The (001) surface plane of Cu2CdGeTeSe3 (Cm) (terminated by a half layer of Cu over TeSe, from the bulk band edges) was studied in r2SCAN+rVV10, where its electron affinity equals 4.44 eV.
The (0001) surface plane of 3R-NbS2 (terminated by S over Nb, from the bulk band edges) was studied in r2SCAN+rVV10, where its electron affinity equals 6.06 eV.
The (101) surface plane of Np(P2S6)2 (I41/a) (terminated by 2 S over S and P, from the bulk band edges) was studied in r²SCAN, where its electron affinity equals 5.57 eV.
Within r²SCAN, the (001) surface plane of Be2GeSiAs4 (I-4) (terminated by a half layer of As over BeSi, from the bulk band edges) is found to have an electron affinity of 4.65 eV.
Within HSE06, the (10-1) surface plane of LaNb3O9 (P21/m) (terminated by 2 O over La and O, from the bulk band edges) is found to have an electron affinity of 2.70 eV.
The (001) surface plane of ScAl7N8 (Cm) (terminated by ScAlN2 over Al2N2, from the bulk band edges) was studied in HSE06, where its electron affinity equals -0.28 eV.
The (10-11) surface of BaNbO3 (P63/mmc) (ending in BaO3 over BaO, from the bulk band edges) was studied in HSE06, where its electron affinity equals 2.01 eV.
The (110) surface plane of SrLa3MgAlO8 (Amm2) (terminated by SrLa3MgAlO8 over SrLa3MgAlO8, from the bulk band edges) was studied in HSE06, where its electron affinity equals 0.90 eV.
The (010) surface plane of In2Te3 (Imm2) (terminated by a half layer of Te over Te and In, from the bulk band edges) was studied in r2SCAN+rVV10, where its electron affinity equals 4.65 eV.
Within HSE06, the (010) surface of ZnInF3 (Cmcm) (ending in In over 2 F, from the bulk band edges) is found to have an electron affinity of 3.88 eV.
Within r²SCAN, the (100) surface of SrIn2O4 (Pnma) (ending in Sr over O, from the bulk band edges) is found to have an electron affinity of 2.10 eV.
The (001) surface plane of MgFeSi2O6 (C2/c) (terminated by O over O, O and Si, from the bulk band edges) was studied in r2SCAN+U, where its electron affinity equals 2.21 eV.
Within r²SCAN, the (101) surface plane of Sr3Al2O6 (I4/mmm) (terminated by AlO over O, from the bulk band edges) is found to have an electron affinity of 1.69 eV.
Within HSE06, the (010) surface of Ca2RuO4 (Pbca) (ending in O over Ca, from the bulk band edges) is found to have an electron affinity of 3.14 eV.
The (10-12) surface plane of YAl3Cl12 (P3112) (terminated by Cl over 2 Cl, from the bulk band edges) was studied in r2SCAN+rVV10, where its electron affinity equals 3.85 eV.
Within r2SCAN+rVV10, the (112) surface plane of GaAlSb2 (P-4m2) (terminated by GaAlSb2 over GaAlSb2, from the bulk band edges) is found to have an electron affinity of 4.12 eV.
Within r²SCAN, the (010) surface plane of CaGeO3 perovskite (Pnma) (terminated by CaO over O, from the bulk band edges) is found to have an electron affinity of 1.53 eV.
Within HSE06, the (011) surface plane of CsHSi2O5 (Pnma) (terminated by a half layer of H over O, from the bulk band edges) is found to have an electron affinity of 0.58 eV.
Within HSE06, the (101) surface plane of HgBeSe2 (I-42d) (terminated by a half layer of Hg over Se, from the bulk band edges) is found to have an electron affinity of 4.29 eV.
The (0001) surface plane of SrMg2Bi2 (P-3m1) (terminated by Mg over Bi, from the bulk band edges) was studied in r2SCAN+rVV10, where its electron affinity equals 2.76 eV.
Within r2SCAN+U, the (010) surface plane of FePO4-II (terminated by a half layer of Fe over 2 O, from the bulk band edges) is found to have an electron affinity of 6.70 eV.
Within r²SCAN, the (101) surface plane of Ba2Sn (Pnma) (terminated by BaSn over Ba, from the bulk band edges) is found to have an electron affinity of 2.31 eV.
The (10-10) surface plane of BiB2O4F (P32) (terminated by O over BiF (out of BiF2) and B, from the bulk band edges) was studied in r²SCAN, where its electron affinity equals 2.74 eV.
The (10-11) surface plane of LaGaTeO6 (P-31c) (terminated by a half layer of La over O, from the bulk band edges) was studied in r²SCAN, where its electron affinity equals 2.53 eV.